We ran r2SCAN+rVV10 on ordered In$_{0.75}$Al$_{0.25}$Te (space group Pmn2$_{1}$, No. 31) and found that its mean Bader effective charge Q$_{B}$ of In is 0.61 e, its mean Bader effective charge Q$_{B}$ of Al is 1.93 e and its mean Bader effective charge Q$_{B}$ of Te is -0.94 e.

We ran r²SCAN on SrAuZn (space group C2/m, No. 12) and found that its plasma frequency ω$_{p}$ is 4.36 eV, its √⟨v_F²⟩ is 5.89 ×10⁵ m/s, its ρ$_{0λ}$ product is 17.0 ×10⁻¹⁶ Ω m², its smallest principal plasma frequency is 3.12 eV, its plasma frequency along the direction where it is highest is 5.42 eV and its resistivity scaling figure of merit ρλ for the best axis is 12.3 ×10⁻¹⁶ Ω m².

We ran r2SCAN+SOC on Li1 O4 V1 Zn1 (space group Imma) and found that its VB spin splitting is 0.00 meV, its linear-in-k valence-band spin-splitting parameter is 0.00 eV Å, its conduction-band spin splitting is 0.00 meV and its spin-splitting coefficient α$_{CB}$ is 0.00 eV Å.

When CaPd2PtB (space group P4mm) is calculated with r²SCAN, the V/N is 16 Å3/atom.